Calculated properties

| Compound | System | Theory | Remark | Result |
|---|---|---|---|---|
| amorphous InGaZnO₄ with 6.9 OH/nm² | band of the bend of OH bonded to Ga (the lower in wavenumber of 2 such; one mode per cell) at the reacting site before the step O-H* + O-AlMe2* → (O)2AlMe* + CH4 (earlier: AlMe3 monomer binds at O-H and loses Me as CH4), 1.2 nm² cell | rev-vdW-DF2 | not checked against measurements; one small patch, and a learned potential made the glass | per-cell infrared absorption intensity for light polarized normal to the surface 15 km/mol |
| α-cristobalite SiO2(101) with 4.9 single silanols per nm² | band of the Si-O stretch of OH bonded to Si (mixed with the bend of OH bonded to Si; motion of the slab's own bonds; the lower in wavenumber of 2 such; 2 modes per cell) at the reacting site before the step O-MoOCl3* + H2O → O-MoOCl2(OH)* + HCl (earlier: MoOCl4 binds at O-H and loses Cl as HCl), 1.6 nm² cell | DFT (PBEsol) | not checked against measurements; less sure, as it couples to atoms that were held; rough, from few k-points | absolute IR intensity A per cell (E ∥ surface, both directions summed) 820 km/mol |